Calculated properties

| Compound | Symmetry | Functional | Closest O–H contact distance [Å] | Closest N–H contact distance [Å] | Closest C–H contact distance [Å] | Closest O–N contact distance [Å] | Closest C–O contact distance [Å] | C–C nearest-neighbor distance [Å] |
|---|---|---|---|---|---|---|---|---|
| C10H18AgN3O6 | P-1 | r²SCAN+rVV10 | 0.97 | 1.02 | 1.08 | 1.23 | 1.25 | 1.38 |